{"compound": "Hf3Zr5Si8O32", "space_group": "P2", "method": "r2SCAN", "net spin moment [Bohr magnetons per atom]": 0.00}
{"compound": "VSiP", "space_group": "P4/nmm", "method": "r2SCAN", "elastic shear modulus [GPa]": 129, "modulus of elasticity in tension [GPa]": 309}
{"compound": "Ge2As2Te5", "space_group": "P-3m1", "method": "r²SCAN+D4", "calculated band gap [eV]": 0.00}
{"compound": "CsAg3TiS4", "space_group": "P-43m", "method": "HSE06", "calculated direct gap E_g^dir [eV]": 3.16}
{"compound": "Co4Ga4Ge", "space_group": "R-3m", "method": "r2SCAN", "net spin moment [Bohr magnetons per atom]": 0.00}
{"compound": "TaCo2Ni", "space_group": "Ama2", "method": "r2SCAN", "remark": "the magnetic order is undecided", "net spin moment [Bohr magnetons per atom]": 0.00}
{"compound": "CrRuSbO6", "space_group": "P42nm", "method": "r2SCAN", "net spin moment [Bohr magnetons per atom]": 0.11}
{"compound": "δ′-LiAl3", "space_group": "Pm-3m", "method": "r2SCAN", "enthalpy of formation [eV/atom]": -0.08}
{"compound": "Sr2LaTa3O11", "space_group": "Immm", "method": "PET-MAD corrected by r²SCAN", "mean linear thermal expansion coefficient from 300 to 1200 K by molecular dynamics with a DFT-corrected potential [ppm/°C]": 10.5, "magnitude of the mean CLTE, 300 K to 1200 K [ppm/°C]": 10.5}
{"compound": "RbBiP2O7", "space_group": "P1", "method": "r2SCAN", "r2SCAN electronic dielectric constant": 2.85}
{"compound": "ferroelectric NaNO2", "method": "r²SCAN+rVV10", "B_0 [GPa]": 33, "lab value": "bulk modulus = 21.9 GPa (single crystal, diamond-anvil single-crystal XRD)"}
{"compound": "Y2CuO4", "space_group": "Cmce", "method": "PBEsol", "cell volume per atom [Å^3/atom]": 12.2}